DFT results

Calculations on the reaction [S]* + Ta(NtBu)(NMe2)3 → NMe2* + [S]Ta(NtBu)(NMe2)2* (Ta(NtBu)(NMe2)3 = (tert-butylimido)tris(dimethylamido)tantalum) at a full inhibitor layer of butanethiol (bound by BuSH → C4H9* + S* + ½ H2; 2.7 per nm²) on clean (110) surface of tungsten (cell footprint 1.48 nm²) with rev-vdW-DF2//r2SCAN+rVV10 (remark: not checked against measurements; the separated products may be too high) yield a reaction energy (from the separated reactants to the separated products) of 3.00 eV.

Calculations on CO on Si-terminated tetragonal MoSi2(112) in the presence of preadsorbed oxygen (12.1 × 10¹⁴ atoms/cm²) (1.24 nm² of surface per periodic cell) with RPBE//rev-vdW-DF2 (remark: the same calculation in rev-vdW-DF2 missed its lab check on clean surfaces; the surface itself rearranges; the layer has a lower arrangement that the search missed; may include a further rebuilding of the surface) yield an adsorption energy (negative if bound) of -0.35 eV and a change in adsorption energy from the clean surface (positive if weaker) of -0.04 eV.